According to PBEsol, Au2CZr2 (R-3m) has a second-order elastic constant C33 of 249.1 GPa, a second-order elastic constant C44 of 73.87 GPa, a Hill-averaged Poisson ratio of 0.331, a longitudinal sound velocity v_l (polycrystalline) of 4.387 km s⁻¹, a polycrystalline shear wave velocity of 2.203 km s⁻¹ and a Debye temperature from elastic wave velocities of 286.7 K.
At the PBEsol level, Ge3MoNb4 (I4/mcm) shows a second-order elastic constant C33 of 357.1 GPa, a second-order elastic constant C44 of 90.00 GPa, a Hill-averaged Poisson ratio of 0.275, a longitudinal sound velocity v_l (polycrystalline) of 6.265 km s⁻¹, a polycrystalline shear wave velocity of 3.491 km s⁻¹ and a Debye temperature from elastic wave velocities of 459.5 K.